DFT-r2SCAN run on TaNi4P2 (space group P42/mnm) finished: volume per atom = 11.5 Å^3/atom
DFT-HSE06 run on AgO (space group P21/c) finished: calculated direct gap Eg^dir = 1.35 eV, crystal density = 7.35 g cm⁻³ [expt.: density 7.44 g/cm³ (298 K)]
DFT-r2SCAN run on PdRu(SO4)3 (space group P-1) finished: formation energy per atom = -1.16 eV/atom
r2SCAN+rVV10 run on HgHfF6 (space group R-3) finished: crystal density = 6.77 g cm⁻³, E_compound − E_competing phases = 65 meV atom⁻¹, cohesive energy Ec = 4.72 eV/atom
DFT-r2SCAN run on CeIrSi2 (space group Cmcm) finished: formation energy per atom = -1.00 eV/atom
r2SCAN+U run on Mg3V2O5 (space group C2/m) finished: formation energy per atom = -2.68 eV/atom
r2SCAN0 run on Cs2CaMgF6 (space group Fm-3m) finished: volume per atom = 16.1 Å^3/atom
r2SCANh run on Ag5Cu3S4 (space group C2/m) finished: calculated direct gap Eg^dir = 1.82 eV, crystal density = 5.98 g cm⁻³, E_compound − E_competing phases = 2 meV atom⁻¹